DFT-r2SCAN predicts that an O atom (bonded to 2 In, 1 Ga and 1 Zn; 2.79 Å from the defect) at an O vacancy (charge +2; the missing O was bonded to 2 In and 2 Zn; nearest metals Zn at 2.3 Å, In at 2.5 Å, Zn at 3.1 Å, Ga at 3.3 Å and In at 3.3 Å) in low-density non-crystalline InGaZnO4 (mass density 5.24 g/cm³) (remark: such values missed their lab check; a learned potential made the glass) has an oxygen-17 quadrupolar coupling C_Q of -1.68 MHz and a quadrupole asymmetry parameter η of 0.61.